With transition-state theory on r²SCAN+rVV10, we obtain for the reaction O-H* + AlMe2(OiPr) → O-AlMe2* + iPrOH (AlMe2(OiPr) = isopropoxodimethylaluminium) on methylated amorphous SiO2 (a model of SiOCH), with 2.8 Si-CH3 and 1.4 OH per nm² (1.45 nm² cell, gas at 10 Pa) (remark: not checked against measurements; an upper limit; one patch of a glass that a learned potential made; the slab may have a lower form) an Arrhenius-form activation energy for release of the gaseous product from the surface at 250 °C of 1.35 eV, a base-10 logarithm of the Arrhenius A factor for release of the gaseous product from the surface, in s⁻¹, at 250 °C of 18.1 and a decadic logarithm of the rate constant for release of the gaseous product from the surface in s⁻¹ at 250 °C of 5.1.

With transition-state theory on optB88-vdW//r²SCAN+rVV10, we obtain for the reaction [C4H9S]* + MoO2Cl2 → Cl* + [C4H9S]MoO2Cl at a full inhibitor layer of butanethiol (bound by BuSH + OH* → C4H9S* + H2O; 2.7 per nm²) on amorphous TiO2 with 4.1 OH per nm² (1.46 nm² cell, gas at 10 Pa) (remark: not checked against measurements; in the adsorbed product the ligand only bridges to the surface; one patch of a glass that a learned potential made; with estimated vibrations) an Arrhenius-form activation energy for release of the gaseous product from the surface at 400 °C of 1.62 eV and a decadic logarithm of the rate constant for release of the gaseous product from the surface in s⁻¹ at 400 °C of 7.4.